Simulation summary

r²SCAN+rVV10 predicts that polar orthorhombic (Pca21) ZrO2 with Lu on 6.25% of the cation sites and compensating vacancies on 1.56% of the O sites ((001) layer under equibiaxial strain of 0%, one Zr30Lu2O63 special quasi-random cell, domain-wall-free switching through Pbcm with oxygen displaced across the cation layers) (remark: not checked against measurements) has a ΔE_sw (switching barrier) of 138.8 meV per formula unit, an energy difference between the reversed and initial states at fixed dopant positions of 1.9 meV per formula unit and a P_s along c (ΔP/2) of 66.3 μC cm⁻². HSE06 on r²SCAN+rVV10 geometries gives polar orthorhombic (Pca21) HfO2 with La on 6.25% of the cation sites and compensating vacancies on 1.56% of the O sites ((111) film, -1% biaxial strain, one Hf30La2O63 SQS, lowest-barrier unconstrained switching path found, 32 f.u.) (remark: not checked against measurements) a ΔE_sw (switching barrier) of 43.2 meV per formula unit.